Simulation summary

formula & symmetry & case & theory & remark & result & expt. \\
\hline
SnBiSbTe4 & R3m & sheet, 1 layer & r²SCAN & doubtful & ionization potential 5.15 eV & - \\
ZnMg₃O₄ & #166 & - & HSEsol & - & calculated band gap 5.09 eV & - \\
Sn₂S₃Se & #156 & neutral sulfur antisite on the tin site (SSn) (site 2 of 4), 36-atom simulation cell & LDA & - & calculated widest gap near the Fermi level 0.611 eV; calculated gap between filled and empty levels 0.611 eV & - \\
rutile vanadium dioxide(100) & - & 4.6 Å thick & LDA & doubtful & work function 5.70 eV & VO2 (P21/c): work function 4.81 eV \\
Pd₂TiTe₄Se₂ & #156 & phosphorus incorporated on the tellurium sublattice (PTe) (site 1 of 4), 1/16 substitution & rev-vdW-DF2 & - & density of states within about 0.4 eV of the Fermi level 0.454 states/eV per atom & - \\
zirconium mononitride & #194 & oxygen incorporated on the nitrogen sublattice (ON), 1/18 substitution & GGA-PBE & - & lattice constant a 3.191 Å; lattice constant c 5.505 Å; mean distance from the doped site to its 6 nearest neighbours 2.336 Å; change in volume per atom 0.044 % & - \\
Nb₂Zr(010) & #69 & 9.9 Å thick & PW91 & - & work function 4.32 eV & - \\
Na₄PBr & #166 & tellurium incorporated on the bromine sublattice (TeBr), 1/4 substitution & LDA & doubtful & net spin moment of the cell 0.001 μB; largest spin moment on one atom 0.000 μB & - \\
GaSc₂N₃ & #164 & zirconium incorporated on the scandium sublattice (ZrSc), 1/8 substitution & GGA-PBE & - & lattice constant a 3.161 Å; lattice constant c 7.628 Å; mean distance from the doped site to its 6 nearest neighbours 2.235 Å; change in volume per atom 0.541 % & - \\
Ge₄SSeTe₂ & #6 & neutral vacant germanium site (VGe) (next to 1 Se and 2 Te), supercell size: 32 atoms, reference: pure elements & r2SCAN+rVV10 & doubtful: it includes the strain energy of another functional's geometry & formation energy 1.60 eV & - \\
alpha-cristobalite SiO2 & P41212 & (001) surface, 6.9 Å film & LDA & - & mean distance to the nearest neighbour 1.584 Å; distance between the film's outermost nuclei 5.650 Å; shortest distance between two atoms 1.522 Å & - \\
PtPd & - & thin (101)-oriented layer, ~11 Å thick ({111} of the parent cubic lattice) & LDA & - & work function 5.84 eV & - \\
Al₃PN₂(110) & #36 & 10.1 Å thick & PBE0@PBE & - & calculated smallest direct gap 4.212 eV & - \\
Pt₂W & #71 & neutral vacant tungsten site (VW), 27-atom simulation cell & GGA-PBE & - & density of states within about 0.4 eV of the Fermi level 0.599 states/eV per atom & - \\
Ru₂TaTi(110) & #123 & 8.7 Å thick & RPBE & doubtful: it includes the strain energy of another functional's geometry & surface energy 1.98 J/m² & - \\
yttrium(III) oxide & #167 & neutral vacant yttrium site (VY), 30-atom simulation cell & LDA & - & calculated widest gap near the Fermi level 4.102 eV; calculated gap between filled and empty levels 0.000 eV & undoped Y2O3 (Ia-3): band gap 5.6 eV (approximate value) \\